Simulation summary

1. zero-bias MIM junction of FE HfO2(111) (Pca2_1) with Ru(0001) on both sides, 6 cation planes thick, hcp Ru strained to fit the film, abrupt single-domain model, polarization counted from cubic fluorite, with 1 O removed for each outermost cation at its top interface, at the bottom electrode: TASK on r2SCAN+rVV10 geometries (remark: the same calculation in r2SCAN+rVV10 missed its lab check; includes any change in the interface's bonding) change in the electron barrier on polarization switching (pointing away from the electrode minus toward it) -0.35 eV
2. a shorted capacitor of polar (Pca21) HfO2 (001) between N-ended TaN(111) electrodes, 8 cation planes thick, rock-salt TaN strained to fit the film, abrupt single-domain model, polarization counted from cubic fluorite: PBEsol with a finer k-mesh on r2SCAN+rVV10 geometries (remark: the same calculation in r2SCAN+rVV10 missed its lab check; an electrode reconstructed; includes any change in the interface's bonding) change in the electron barrier on polarization switching (pointing away from the electrode minus toward it) -1.92 eV
3. MFM capacitor at V = 0 (film: Pca21 Hf0.5Zr0.5O2 (001), both electrodes: TaN (111) with Ta termination), 8 cation planes thick, ordered alloy, rock-salt TaN strained to fit the film, abrupt single-domain model, polarization counted from cubic fluorite, with 1/2 O removed for each outermost cation at its top interface, at the top electrode: PBEsol with a finer k-mesh on r2SCAN+rVV10 geometries (remark: the same calculation in r2SCAN+rVV10 missed its lab check; an electrode reconstructed; includes any change in the interface's bonding) change in the electron barrier on polarization switching (pointing away from the electrode minus toward it) 0.60 eV
4. zero-bias MIM junction of FE Hf0.5Zr0.5O2(001) (Pca2_1) with W(110) on both sides, 8 cation planes thick, ordered alloy, at +2% biaxial strain, bcc W strained to fit the film, abrupt single-domain model, polarization counted from cubic fluorite: r2SCAN+rVV10 (remark: this method missed its lab check; includes any change in the interface's bonding) change in the electron barrier on polarization switching (pointing away from the electrode minus toward it) -0.63 eV, effective screening length -0.050 Å
5. zero-bias MIM junction of FE ZrO2(001) (Pca2_1) with Mo(110) on both sides, 8 cation planes thick, bcc Mo strained to fit the film, abrupt single-domain model, polarization counted from cubic fluorite, with 1/2 O removed for each outermost cation at its top interface, at the bottom electrode: PBEsol on r2SCAN+rVV10 geometries (remark: the same calculation in r2SCAN+rVV10 missed its lab check; includes any change in the interface's bonding) change in the electron barrier on polarization switching (pointing away from the electrode minus toward it) -0.02 eV
6. zero-bias MIM junction of FE Hf0.5Zr0.5O2(001) (Pca2_1) with Mo(110) on both sides, 8 cation planes thick, ordered alloy, bcc Mo strained to fit the film, abrupt single-domain model, polarization counted from cubic fluorite, with Sc in place of all the outermost cations and 1/2 O removed for each outermost cation at its top interface, at the bottom electrode: RPBE on r2SCAN+rVV10 geometries (remark: the same calculation in r2SCAN+rVV10 missed its lab check; includes any change in the interface's bonding) change in the electron barrier on polarization switching (pointing away from the electrode minus toward it) -0.02 eV
7. MFM capacitor at V = 0 (film: Pca21 HfO2 (001), both electrodes: TiN (111) with Ti termination), 8 cation planes thick, rock-salt TiN strained to fit the film, abrupt single-domain model, polarization counted from cubic fluorite, with 1/2 O added and 1/2 H added for each outermost cation at its top interface, at the bottom electrode: PBEsol with a finer k-mesh on r2SCAN+rVV10 geometries (remark: the same calculation in r2SCAN+rVV10 missed its lab check; includes any change in the interface's bonding) change in the electron barrier on polarization switching (pointing away from the electrode minus toward it) -0.16 eV
8. a shorted capacitor of polar (Pca21) ZrO2 (001) between N-ended MoN(0001) electrodes, 8 cation planes thick, NiAs-type MoN strained to fit the film, abrupt single-domain model, polarization counted from cubic fluorite: PBEsol on r2SCAN+rVV10 geometries (remark: the same calculation in r2SCAN+rVV10 missed its lab check; the electrode is strained by up to 7.6%; an electrode reconstructed; includes any change in the interface's bonding) change in the electron barrier on polarization switching (pointing away from the electrode minus toward it) -1.64 eV
9. wurtzite AlN(0001) capacitor with short-circuited Nb(111) electrodes, 8 cation planes thick, bcc Nb strained to fit the film, abrupt single-domain model: RPBE on r2SCAN+rVV10 geometries (remark: the same calculation in r2SCAN+rVV10 missed its lab check; an electrode reconstructed; includes any change in the interface's bonding) change in the electron barrier on polarization switching (pointing away from the electrode minus toward it) -0.20 eV
10. wurtzite Al0.67Sc0.33N(0001) capacitor with short-circuited Pt(111) electrodes, 8 cation planes thick, ordered alloy with zigzag chains of the rarer cation, fcc Pt strained to fit the film, single domain, with 1/3 O added for each outermost cation at its top interface, at the bottom electrode: PBEsol on r2SCAN+rVV10 geometries (remark: the same calculation in r2SCAN+rVV10 missed its lab check; an interface reacted; includes any change in the interface's bonding) change in the electron barrier on polarization switching (pointing away from the electrode minus toward it) -0.55 eV
11. zero-bias MIM junction of FE Hf0.5Zr0.5O2(111) (Pca2_1) with Ru(0001) on both sides, 6 cation planes thick, ordered alloy, hcp Ru strained to fit the film, abrupt single-domain model, polarization counted from cubic fluorite, with Zn in place of all the outermost cations and 1 O removed for each outermost cation at its top interface, at the bottom electrode: RPBE on r2SCAN+rVV10 geometries (remark: the same calculation in r2SCAN+rVV10 missed its lab check; includes any change in the interface's bonding) change in the electron barrier on polarization switching (pointing away from the electrode minus toward it) -0.11 eV
12. zero-bias MIM junction of FE HfO2(001) (Pca2_1) with W(110) on both sides, 8 cation planes thick, bcc W strained to fit the film, abrupt single-domain model, polarization counted from cubic fluorite, with 1/2 O removed for each outermost cation at its top interface, at the bottom electrode: r2SCAN+rVV10 (remark: this method missed its lab check; includes any change in the interface's bonding) change in the electron barrier on polarization switching (pointing away from the electrode minus toward it) -0.66 eV, effective screening length -0.053 Å
13. RhAl(110)/FE-ZrO2(001) (Pca2_1)/RhAl(110) junction at zero bias (short circuit), 8 cation planes thick, CsCl-type RhAl strained to fit the film, abrupt single-domain model, polarization counted from cubic fluorite: RPBE on r2SCAN+rVV10 geometries (remark: the same calculation in r2SCAN+rVV10 missed its lab check; includes any change in the interface's bonding) change in the electron barrier on polarization switching (pointing away from the electrode minus toward it) -0.50 eV
14. zero-bias MIM junction of FE Hf0.5Zr0.5O2(001) (Pca2_1) with Pd(111) on both sides, 8 cation planes thick, ordered alloy, fcc Pd strained to fit the film, abrupt single-domain model, polarization counted from cubic fluorite: spin-polarized r2SCAN+rVV10 on geometries relaxed without spin (remark: the same calculation in r2SCAN+rVV10 missed its lab check; the electrode is strained by up to 5.4%; includes any change in the interface's bonding) change in the electron barrier on polarization switching (pointing away from the electrode minus toward it) -0.67 eV
15. short-circuited capacitor of tetragonal P4mm PbZr0.5Ti0.5O3(001) with Ni-terminated NiAl(001) electrodes, 16 cation planes thick, ending in (Zr,Ti)O2 below and PbO above, ordered alloy, CsCl-type NiAl strained to fit the film, abrupt single-domain model, at the top electrode: PBEsol on r2SCAN+rVV10 geometries (remark: the same calculation in r2SCAN+rVV10 missed its lab check; carriers spilled into the film in r2SCAN+rVV10, so barriers and fields reflect a pinned band edge, not the interface; includes any change in the interface's bonding) change in the electron barrier on polarization switching (pointing away from the electrode minus toward it) 0.86 eV
16. MFM capacitor at V = 0 (film: Pca21 Hf0.5Zr0.5O2 (001), both electrodes: TiN (111) with Ti termination), 8 cation planes thick, ordered alloy, rock-salt TiN strained to fit the film, abrupt single-domain model, polarization counted from cubic fluorite, with Y in place of all the outermost cations and 1/2 O removed for each outermost cation at its top interface, at the top electrode: RPBE on r2SCAN+rVV10 geometries (remark: the same calculation in r2SCAN+rVV10 missed its lab check; includes any change in the interface's bonding) change in the electron barrier on polarization switching (pointing away from the electrode minus toward it) 1.22 eV
17. a shorted capacitor of wurtzite Al0.86Sc0.14N (0001) between Nb-ended NbN(111) electrodes, 8 cation planes thick, ordered alloy with zigzag chains of the rarer cation, rock-salt NbN strained to fit the film, abrupt single-domain model: LDA on r2SCAN+rVV10 geometries (remark: the same calculation in r2SCAN+rVV10 missed its lab check; includes any change in the interface's bonding) change in the electron barrier on polarization switching (pointing away from the electrode minus toward it) -0.89 eV
18. RuAl(110)/FE-Hf0.5Zr0.5O2(001) (Pca2_1)/RuAl(110) junction at zero bias (short circuit), 8 cation planes thick, ordered alloy, CsCl-type RuAl strained to fit the film, abrupt single-domain model, polarization counted from cubic fluorite, with 1/2 O added for each outermost cation at its top interface, at the bottom electrode: spin-polarized r2SCAN+rVV10 on geometries relaxed without spin (remark: the same calculation in r2SCAN+rVV10 missed its lab check; includes any change in the interface's bonding) change in the electron barrier on polarization switching (pointing away from the electrode minus toward it) -0.09 eV
19. short-circuited capacitor of tetragonal P4mm PbZr0.5Ti0.5O3(001) with Ir-terminated IrAl(001) electrodes, 17 cation planes thick, ending in (Zr,Ti)O2, ordered alloy, CsCl-type IrAl strained to fit the film, abrupt single-domain model: r2SCAN+rVV10 (remark: this method missed its lab check; the electrode is strained by up to 5.7%; sensitive to the k-mesh; carriers spilled into the film in r2SCAN+rVV10, so barriers and fields reflect a pinned band edge, not the interface; includes any change in the interface's bonding) change in the electron barrier on polarization switching (pointing away from the electrode minus toward it) 1.38 eV, effective screening length 0.084 Å
20. short-circuited Ir(111)/Hf0.5Zr0.5O2(111)/Ir(111) capacitor with the film in the ferroelectric Pca2_1 phase, 6 cation planes thick, ordered alloy, fcc Ir strained to fit the film, abrupt single-domain model, polarization counted from cubic fluorite, with 1/2 O added and 1/2 H added for each outermost cation at its top interface, at the bottom electrode: r2SCAN+rVV10 (remark: this method missed its lab check; includes any change in the interface's bonding) change in the electron barrier on polarization switching (pointing away from the electrode minus toward it) -0.09 eV, effective screening length -0.012 Å
21. MFM capacitor at V = 0 (film: Pca21 ZrO2 (001), both electrodes: ZrB2 (0001) with Zr termination), 8 cation planes thick, AlB2-type ZrB2 strained to fit the film, abrupt single-domain model, polarization counted from cubic fluorite: PBEsol with a finer k-mesh on r2SCAN+rVV10 geometries (remark: the same calculation in r2SCAN+rVV10 missed its lab check; includes any change in the interface's bonding) change in the electron barrier on polarization switching (pointing away from the electrode minus toward it) 0.40 eV
22. a shorted capacitor of polar (Pca21) ZrO2 (001) between N-ended TiN(111) electrodes, 8 cation planes thick, rock-salt TiN strained to fit the film, abrupt single-domain model, polarization counted from cubic fluorite: PBEsol on r2SCAN+rVV10 geometries (remark: the same calculation in r2SCAN+rVV10 missed its lab check; an electrode reconstructed; includes any change in the interface's bonding) change in the electron barrier on polarization switching (pointing away from the electrode minus toward it) -1.52 eV
23. IrAl(110)/FE-Hf0.5Zr0.5O2(001) (Pca2_1)/IrAl(110) junction at zero bias (short circuit), 8 cation planes thick, ordered alloy, CsCl-type IrAl strained to fit the film, abrupt single-domain model, polarization counted from cubic fluorite: PBEsol with a finer k-mesh on r2SCAN+rVV10 geometries (remark: the same calculation in r2SCAN+rVV10 missed its lab check; includes any change in the interface's bonding) change in the electron barrier on polarization switching (pointing away from the electrode minus toward it) -0.24 eV
24. (001)-oriented o-ZrO2 (Pca2_1) between two shorted SrVO3(001) electrodes terminated by VO2 planes, 8 cation planes thick, cubic perovskite SrVO3 strained to fit the film, abrupt single-domain model, polarization counted from cubic fluorite: PBEsol with a finer k-mesh on r2SCAN+rVV10 geometries (remark: the same calculation in r2SCAN+rVV10 missed its lab check; the electrode is strained by up to 6.3%; an electrode reconstructed; sensitive to spin; includes any change in the interface's bonding) change in the electron barrier on polarization switching (pointing away from the electrode minus toward it) -1.38 eV
25. shorted thin-film capacitor of wurtzite-structured Zn0.67Mg0.33O(0001) with C-terminated TaC(111) as top and bottom electrodes, 8 cation planes thick, ordered alloy with zigzag chains of the rarer cation, rock-salt TaC strained to fit the film, abrupt single-domain model: RPBE on r2SCAN+rVV10 geometries (remark: the same calculation in r2SCAN+rVV10 missed its lab check; a band edge is near the Fermi level in r2SCAN+rVV10, so carriers may spill into the film; includes any change in the interface's bonding) change in the electron barrier on polarization switching (pointing away from the electrode minus toward it) -1.81 eV
26. wurtzite Al0.67Sc0.33N(0001) capacitor with short-circuited Mo(110) electrodes, 8 cation planes thick, ordered alloy with zigzag chains of the rarer cation, bcc Mo strained to fit the film, single domain, with Si in place of all the outermost cations at its top interface, at the top electrode: LDA on r2SCAN+rVV10 geometries (remark: the same calculation in r2SCAN+rVV10 missed its lab check; an interface reacted; includes any change in the interface's bonding) change in the electron barrier on polarization switching (pointing away from the electrode minus toward it) -1.16 eV
27. shorted thin-film capacitor of wurtzite-structured Al0.67Sc0.33N(0001) with Ti-terminated TiN(111) as top and bottom electrodes, 8 cation planes thick, ordered alloy with zigzag chains of the rarer cation, rock-salt TiN strained to fit the film, abrupt single-domain model, with Nb in place of the metal of the electrode's first plane at its top interface, at the bottom electrode: LDA on r2SCAN+rVV10 geometries (remark: the same calculation in r2SCAN+rVV10 missed its lab check; the electrode is strained by up to 5.6%; includes any change in the interface's bonding) change in the electron barrier on polarization switching (pointing away from the electrode minus toward it) -0.94 eV
28. zero-bias MIM junction of FE ZrO2(001) (Pca2_1) with W(110) on both sides, 8 cation planes thick, bcc W strained to fit the film, abrupt single-domain model, polarization counted from cubic fluorite, with 1/2 O added and 1/2 H added for each outermost cation at its top interface, at the top electrode: TASK on r2SCAN+rVV10 geometries (remark: the same calculation in r2SCAN+rVV10 missed its lab check; includes any change in the interface's bonding) change in the electron barrier on polarization switching (pointing away from the electrode minus toward it) 0.17 eV
29. short-circuited Rh(111)/Hf0.5Zr0.5O2(111)/Rh(111) capacitor with the film in the ferroelectric Pca2_1 phase, 6 cation planes thick, ordered alloy, fcc Rh strained to fit the film, abrupt single-domain model, polarization counted from cubic fluorite, with 1/2 O added for each outermost cation at its top interface, at the bottom electrode: RPBE on r2SCAN+rVV10 geometries (remark: the same calculation in r2SCAN+rVV10 missed its lab check; includes any change in the interface's bonding) change in the electron barrier on polarization switching (pointing away from the electrode minus toward it) -0.02 eV